Formula; System; Method; Remark; HOMO energy relative to the vacuum level on the atom's side [eV]; ε_LUMO relative to E_vac on the atom's side [eV]
K/1H-WSe₂ free-standing monolayer with two adjacent top-face Se monovacancies (one K atom); as adsorbed, incident from above, supercell with 79 atoms in the sheet; HSE06+rVV10 on r²SCAN+rVV10 geometries; -; -4.31; -3.46
one Li atom on unsupported monolayer 1H-MoS₂ with a 21.8° tilt boundary of pentagon-heptagon pairs, Mo-Mo bonded; adsorbed state, 120-atom supercell of the sheet; HSE06+rVV10 on r²SCAN+rVV10 geometries; the cell has a second, opposite boundary; -5.60; -4.99
one Cs atom on a freestanding ML h-BN membrane with a double-vacancy (DV) defect; adsorbed state, 70-atom supercell of the sheet; r²SCAN+rVV10; -; -4.44; -2.60
one palladium atom on an unsupported GaS monolayer with one sulfur vacancy on the upper side; as adsorbed, incident from above, supercell with 63 atoms in the sheet; r²SCAN+rVV10; -; -6.21; -3.60
one Hf atom on substrate-free monolayer 1H-WS₂ with a W-centred vacancy including three of its first-shell S atoms (cut from the top face); as adsorbed, incident from above, supercell with 77 atoms in the sheet; r²SCAN+rVV10; -; -5.82; -5.56
one Ag atom on a free-standing 1H-WS₂ monolayer with an S tetravacancy, two adjacent sites vacant in both the top and bottom faces; adsorbed state, 77-atom supercell of the sheet; r²SCAN+rVV10; -; -5.15; -4.73
Cs adatom on free-standing 1H-MoS₂ monolayer with a Mo monovacancy; adsorbed state, 80-atom supercell of the sheet; r²SCAN+rVV10; -; -4.52; -4.22
single In atom on freestanding monolayer 1H-MoSe₂ with one Mo and its six coordinating Se atoms removed; adsorbed state, 74-atom supercell of the sheet; HSE06+rVV10 on r²SCAN+rVV10 geometries; -; -5.69; -5.00